Formula	Case	Theory	Remark	Mean Cl-Ge ICOHP for added Cl bonded to 1 Ge [eV]	Mean chlorine–germanium bond order (ICOBI) for added chlorine bound to 1 Ge
H-terminated Ge(110) (one H per top Ge atom) with 4.4 H per nm² replaced by Cl	1.36 nm² surface cell	r2SCAN+rVV10	from a provisional projection	-6.00	0.85